{"compound": "InGaZnO4 in the amorphous phase", "system": "O atom (neighbours Zn at 1.94 Å (which has 5 O), Ga at 2.00 Å (5 O), Zn at 2.05 Å (4 O), In at 2.11 Å (6 O); 2.43 Å from the defect) at interstitial H (charge -1; as H on metal; nearest metals Zn at 1.7 Å, Ga at 1.9 Å, In at 3.0 Å, In at 3.3 Å and Zn at 3.4 Å)", "method": "HSE06 ΔSCF on r²SCAN geometries", "remark": "not checked against measurements; a learned potential made the glass; usually not the lowest form at this charge; without the cell's charged background, about 0.2 eV higher per unit of positive charge", "core-level O 1s binding-energy shift (relative to its element's mean in the defect-free film) [eV]": -0.57}